First-principles data

| formula | symmetry | system | functional | result |
|---|---|---|---|---|
| SrAu3Sn2 | C2/m | - | r2SCAN | elastic stiffness C55 11.9 GPa; elastic stiffness C66 14.9 GPa; elastic stiffness C25 -9.4 GPa |
| Ba5Au2Zn | I4/mcm | 197Au Mössbauer spectrum | r2SCAN | Au quadrupole splitting 1.25 mm/s; gold electric field gradient (Vzz) 10.2 ×10²¹ V/m²; asymmetry parameter of the electric field gradient at Au 0.99 |